reaction Si(SiH3)Cl(g) → Si(SiH3)(g) + Cl(g) | CCSD(T)//ωB97X-D3(BJ) (remark: not checked against measurements) | bond dissociation energy at 0 K 4.27 eV
bare amorphous InGaZnO4, Ga atom (bonded to 3 C, and to O of the surface) of intact adsorbed GaMe3, coverage 0.86 per nm² | r2SCAN ΔSCF on r2SCAN+rVV10 geometries (remark: its lab check passed, but had no case like this; one small patch, and a learned potential made the glass; its calibration, in a metal, may not carry over; at best metastable, as a reacted form is lower) | Ga 2p3/2 XPS peak position on a binding-energy scale zeroed at the adsorbate-free surface's vacuum level and calibrated with one measured line 1122.20 eV
yttrium-doped wurtzite Al0.67Sc0.33N (16.7% of cation sites), zero external stress, single Al24Sc16Y8N48 SQS cell, lowest-lying free (unconstrained) switching path found, 48-f.u. cell | r2SCAN+rVV10 | average volume per cation in the transition-state structure 25.24 Å³ | (c/a)_TS 1.439 | calculated band gap Eg (at the transition state) 2.32 eV
alpha-Al2O3 (space group R-3c), C on O's site, in its lowest form at each charge | r²SCAN (remark: the supercell may bias an open shell's anisotropy; not checked against measurements) | algebraically smallest eigenvalue of Pij, the elastic dipole tensor, in the 0 charge state (positive if the crystal expands) 4.2 eV | intermediate principal elastic dipole component, charge 0 (sign convention: positive = expansive) 4.7 eV | elastic dipole tensor, max. principal value (q = 0, > 0 for expansion) 16.6 eV
second intermediate in the aqueous cleavage of the Si-O bond of Si(OSiH3)2F-OSiH3 (a cluster model of SiO2) by H2O2 (keeping its O-O bond), 3 further explicit waters, etchant at 1 mol/L, associative path; at this point: adduct | ωB97M-V/SMD//B3LYP-D4 | Wiberg bond index of the Si–O bond to the leaving group 0.41 | IAO-derived charge of the silicon center 1.90 e | intrinsic atomic orbital (IAO) charge of the departing oxygen -0.86 e
surface reaction Rh(CH2CHCH)(CO)2_ads → Rh(CO)2_ads + CH2CHCH_ads over Rh(111) | RPBE//rev-vdW-DF2 (remark: this method puts whole depositions too far uphill) | surface reaction energy ΔE, each adsorbate in its own cell 0.15 eV
single Ru adatom on a 3% biaxially stretched Ru(0001) surface | transition-state theory on r2SCAN+rVV10 (remark: not checked against measurements) | single-path hopping rate in the most favourable direction at 25 °C 920 s⁻¹ | single-path hopping rate in the most favourable direction at 100 °C 77000 s⁻¹ | single-path hopping rate in the most favourable direction at 250 °C 1.2e+07 s⁻¹ | single-path hopping rate in the most favourable direction at 400 °C 2e+08 s⁻¹
t-ZrO2 (space group P42/nmc) co-doped with 6.25% Gd and 3.12% Si on cation sites plus 1.56% compensating V_O per O site, 0 GPa, Zr29Gd2SiO63 quasirandom supercell, single configuration | r2SCAN+rVV10 | unit-cell volume per cation site 33.68 Å³
process e⁻ + BCl3(PH3) → BCl3⁻ + PH3 (DEA, gas phase) | PBE0-D3(BJ)//ωB97X-D3(BJ) (remark: not checked against measurements) | minimum energy thermochemically required for the reaction at 0 K -0.25 eV
S-site Se in free-standing 2H-WS2 single layer | HSE06 (remark: a lower bound, as the guest's own compounds aren't counted; not checked against measurements) | ΔHf(q = 0), W-rich, Se referenced to its elemental solid -0.97 eV | ΔHf(q = 0), S-rich, Se referenced to its elemental solid 0.40 eV
IrSi (space group Pnma), Ir vacancy | r2SCAN + transition-state theory with r2SCAN vibrations (remark: this method missed its lab check on diffusion in compounds; the perfect crystal would probably distort at 0 K; a lower path may exist; the crystal distorts easily, so it may depend on the cell) | log10(D_defect,a / cm² s⁻¹) at 300 °C -27.8
the gas-phase dissociation BCl3(PH3)⁻ → BCl2(PH3)⁻ + Cl | ωB97M-V//ωB97X-D3(BJ) (remark: not checked against measurements) | D(0 K) 4.09 eV
the reaction CHCHC(CHC)CHCH* → CHCHC(CHC)CHC* + H* on Co(0001) | harmonic transition-state theory on RPBE//rev-vdW-DF2 | log10(k1/s⁻¹), forward step, T = 200 °C 8.2 | log10(k1/s⁻¹), forward step, T = 300 °C 9.1 | log10(k1/s⁻¹), forward step, T = 400 °C 9.8 | log10 of the site-normalized backward rate constant in s⁻¹ at unit coverages, 300 °C 8.8
Si in place of Al paired with C in place of N at the 180° domain wall on (11-20) in wurtzite AlN, the armchair inversion boundary, charge 0, defect at (0.333, 0.667, 0) and (-0.333, 0.333, 0) of the non-polar parent's cell, one defect per 107 Å² of wall | r2SCAN on r2SCAN+rVV10 geometries (remark: not checked against measurements) | defect–domain-wall binding energy (positive = attractive) 0.039 eV | absolute energy difference between the two domains 0.000 eV
amorphous In-Ga oxide (In:Ga = 1:1), O atom (of a hydroxyl; neighbours Ga at 1.89 Å (which has 3 O), In at 2.16 Å (7 O); H at 0.980 Å; 0.98 Å from the defect) at an O vacancy holding two H (charge +2; as one H on metal and a hydroxyl; the missing O was bonded to 1 In and 2 Ga; nearest metals Ga at 1.6 Å, In at 2.1 Å, Ga at 2.7 Å, Ga at 3.0 Å and In at 3.2 Å) | HSE06 ΔSCF on r2SCAN geometries (remark: a learned potential made the glass; without the cell's charged background, about 0.2 eV higher per unit of positive charge) | core-electron binding energy shift ΔCEBE of O 1s from the O mean in the defect-free film 1.63 eV
amorphous In-Ga-Zn oxide (In:Ga:Zn = 1:3:6), Zn atom (bonded to 5 O at 1.94 to 2.14 Å), defect-free, quenched sample 1 | r2SCAN with semicore states (remark: such values missed their lab check; a learned potential made the glass) | ⁶⁷Zn NMR quadrupolar coupling parameter C_Q 8.1 MHz
the gas-phase reaction PMe2(SiH3) → PMe2 + SiH3 | ωB97M-V//PBE0-D3(BJ) | enthalpy of bond dissociation at 298 K 290.0 kJ/mol | free energy change ΔG for the reaction at 298 K, 1 bar 242 kJ/mol | free energy change ΔG for the reaction at 500 K, 1 bar 209 kJ/mol | free energy change ΔG for the reaction at 700 K, 1 bar 178 kJ/mol
Si-N bond breaking by HF(aq) plus H3O⁺(aq) in SiCN modeled as a Si(NH2)3-NHCH3 cluster, associative route in 1 M pre-associated etchant with 3 extra explicit solvent waters | PBE0-D3(BJ)/SMD//B3LYP-D4 (remark: this method missed its lab check; the change with temperature is unreliable; probably overstates the barrier, as another protonated group would leave first; ωB97M-V's Si-N barriers are far below those from measured etch rates) | log10 of the per-bond transition state theory rate in s⁻¹ at 80 °C with 1 M preformed etchant complex 6.2
α-cristobalite SiO2(101) surface with 4.9 single silanol groups per nm², Si atom (in C3H7O2Si; bonded to O and 2 C, and to O of the surface) of the adsorbed product of the step O-SiMe2(NMe2)* + HCOOH → O-SiMe2(O2CH)* + HNMe2 (earlier: SiMe2(NMe2)2 binds at O-H and loses NMe2 as HNMe2), coverage 0.61 × 10¹⁴ cm⁻² | r2SCAN ΔSCF on r2SCAN+rVV10 geometries (remark: its lab check passed, but had no case like this; the product may have lower forms) | Si 2p3/2 XPS peak position on a binding-energy scale zeroed at the adsorbate-free surface's vacuum level and calibrated with one measured line 107.89 eV | Si 2p3/2 binding energy shift relative to the substrate peak -0.75 eV | initial-state component of the Si 2p3/2 binding energy shift with respect to the substrate line -0.65 eV | final-state term of ΔEB(Si 2p3/2) relative to the substrate peak -0.10 eV
Ni in place of one Si atom 0.6 Å below the Ni-terminated δ-Ni2Si(100) surface, indices refer to a cell with b < a < c | rev-vdW-DF2 | height h of Ni above the top atoms of the bare surface -1.19 Å | deviation of the nickel atom from the regular lattice position 0.59 Å | d(Ni–nearest Ni) 2.32 Å | Bader charge of the nickel atom -0.06 e | maximum host-atom displacement 0.16 Å
Cu self-diffusion along the Σ9 (111)/(-1-15)[1-10] asymmetric tilt grain boundary in fcc Cu | RPBE (remark: the same calculation in r2SCAN missed its lab check) | diffusion activation energy along [1-10], including any defect formation 0.90 eV | diffusion activation energy along [11-2], including any defect formation 1.26 eV
Pca21-phase HfO2 doped with 12.5% Y and 6.25% Ce (cation-site basis) and containing 3.12% compensating O vacancies (O-site basis), 0 GPa, Hf26Y4Ce2O62 quasirandom supercell, single configuration | HSE06 on r2SCAN+rVV10 geometries (remark: not checked against measurements; the polar phase is strongly distorted) | calculated band gap Eg (counting any defect levels) 3.51 eV
cubic yttrium oxide, N in an interstitial position | HSE06 (remark: a lower state may be missing; this method missed its lab check on levels) | emission FWHM at 300 K for hole capture in charge state -1 0.83 eV
gas-phase reaction Ti(NHMe)4 → Ti(NHMe)3 + NHMe | ωB97M(2)//PBE0-D3(BJ) (remark: not checked against measurements) | enthalpy of bond dissociation at 298 K 346.7 kJ/mol